compound & case & method & remark & initial-state In 1s core-level binding energy shift relative to the In average in the defect-free film [eV] & defect-induced initial-state shift in the In 1s binding energy of the same atom [eV] \\
\hline
amorphous In-Ga-Zn oxide (In:Ga:Zn = 3:1:2) & In atom (bonded to 6 O; 2.83 Å from the defect) at interstitial H (charge -1; as H on metal; nearest metals Zn at 1.7 Å, In at 1.8 Å, In at 2.8 Å, In at 2.8 Å and Ga at 3.4 Å) & r2SCAN & not checked against measurements; a learned potential made the glass; usually not the lowest form at this charge; without the cell's charged background, about 0.2 eV higher per unit of positive charge; with the core hole its sign may differ & 0.13 & 0.01 \\
In-Ga-O in the amorphous phase (In:Ga at. ratio 3:1) & In atom (bonded to 5 O; to 6 O without the defect; 3.87 Å from the defect) at interstitial H (charge -1; as H on metal; nearest metals In at 1.8 Å, In at 2.0 Å, Ga at 2.9 Å, In at 3.1 Å and In at 3.3 Å) & r2SCAN & not checked against measurements; a learned potential made the glass; usually not the lowest form at this charge; without the cell's charged background, about 0.2 eV higher per unit of positive charge; with the core hole its sign may differ & -0.05 & 0.07 \\
In-Zn-O in the amorphous phase (In:Zn at. ratio 5:1) & In atom (bonded to 6 O; 2.82 Å from the defect) at interstitial H (charge -1; as a hydroxyl; nearest metals Zn at 2.2 Å, In at 2.3 Å, In at 2.6 Å, In at 2.8 Å and In at 3.4 Å) & r2SCAN & not checked against measurements; a learned potential made the glass; it may ionize in a larger cell; metals trap two of the electrons, and in HSE06 such forms are almost never as stable as charge +1; without the cell's charged background, about 0.2 eV higher per unit of positive charge; with the core hole its sign may differ & -0.02 & 0.00 \\
a-In–Ga–Zn–O with cation ratio In:Ga:Zn = 2:1:2 & In atom (bonded to 6 O; 2.77 Å from the defect) at interstitial H (charge +1; as a hydroxyl; nearest metals Zn at 2.4 Å, In at 2.7 Å, In at 2.7 Å, In at 2.8 Å and Zn at 2.9 Å) & r2SCAN & not checked against measurements; a learned potential made the glass; without the cell's charged background, about 0.2 eV higher per unit of positive charge; with the core hole its sign may differ & -0.47 & -0.07 \\
low-density a-InGaZnO$_{4}$ (ρ = 5.24 g/cm³) & In atom (bonded to 5 O; 3.14 Å from the defect) at an O vacancy with one H 2.1 Å away (charge -1; as H on metal; the missing O was bonded to 2 Ga and 1 Zn; the metals nearest to the vacant site are Ga at 1.4 Å, Ga at 1.4 Å, Zn at 1.9 Å, Ga at 3.8 Å and In at 3.8 Å) & r2SCAN & not checked against measurements; a learned potential made the glass; metals trap two of the electrons, and in HSE06 such forms are almost never as stable as charge +1; without the cell's charged background, about 0.2 eV higher per unit of positive charge; with the core hole its sign may differ & 0.22 & 0.02 \\
a-In–Ga–Zn–O with cation ratio In:Ga:Zn = 3:1:1 & In atom (bonded to 6 O; 3.42 Å from the defect) at an O vacancy holding two H (charge 0; as two H on metals; the missing O was bonded to 1 In and 2 Ga; nearest metals Ga at 2.0 Å, Ga at 2.2 Å, In at 2.7 Å, In at 3.4 Å and In at 3.6 Å) & r2SCAN & not checked against measurements; a learned potential made the glass; with the core hole its sign may differ & 0.04 & 0.08 \\
a-In–Ga–Zn–O with cation ratio In:Ga:Zn = 2:3:1 & In atom (bonded to 5 O; to 6 O without the defect; 2.24 Å from the defect) at an O vacancy holding two H (charge +2; as one H on metal and a hydroxyl; the missing O was bonded to 1 In and 2 Ga; nearest metals Ga at 1.8 Å, In at 2.2 Å, Ga at 2.5 Å, Ga at 3.4 Å and Ga at 3.8 Å) & r2SCAN & not checked against measurements; a learned potential made the glass; without the cell's charged background, about 0.2 eV higher per unit of positive charge; with the core hole its sign may differ & 0.83 & 0.68 \\
amorphous In-Ga-Zn oxide (In:Ga:Zn = 10:1:1) & In atom (with a share of the trapped electrons; neighbours O at 2.16, 2.19, 2.27 and 2.32 Å; nearest metal In at 2.99 Å; 2.04 Å from the defect) at an O vacancy holding one H (charge -1; as H on metal; the missing O was bonded to 4 In; nearest metals In at 2.0 Å, In at 2.0 Å, In at 2.5 Å, In at 2.5 Å and Zn at 3.4 Å) & r2SCAN & not checked against measurements; a learned potential made the glass; it may ionize in a larger cell; metals trap two of the electrons, and in HSE06 such forms are almost never as stable as charge +1; without the cell's charged background, about 0.2 eV higher per unit of positive charge; with the core hole its sign may differ & 0.24 & 0.05 \\